First-principles data

1. CsLa₂I₅ (space group I4/mcm): the Bethe-Salpeter equation (on r2SCAN's bands) binding energy of the lowest singlet exciton by the Bethe-Salpeter equation 0.243 eV, height of the first bright exciton above the lowest singlet 93 meV, total oscillator strength of the first bright exciton 0.93 per nm³, best-polarised oscillator strength of the first bright exciton 1.4 per nm³
2. ScHBr₂ (space group P6₃/mmc): G0W0 from r2SCAN, before the exciton computed band gap by G0W0, before the exciton 4.34 eV
3. Li3MnScO3F2 (space group P3m1): r2SCAN+U largest atomic moment 3.89 μB, magnetisation 0.00 T, lead of parallel spins over the best other order -208 meV per magnetic atom
4. NaReO₄ (space group P-43m): r²SCAN magnetic moment 0.00 μB per atom